DFT results

Calculations on Pt4SSe6Te (space group P3m1) with r2SCAN+D3(BJ) yield a mean density of states in a window of roughly ±0.4 eV centred on EF of 0.248 states/eV per atom, a Hill-averaged shear modulus GH of 30.26 GPa, an aggregate Young's modulus Y (VRH) of 74.65 GPa, a C11 of 176.7 GPa, a C12 of 56.44 GPa and a C13 of 30.87 GPa.
With BEEF-vdW, we obtain for Pt2S2SeTe (space group P2_1/m) a mean density of states in a window of roughly ±0.4 eV centred on EF of 0.270 states/eV per atom.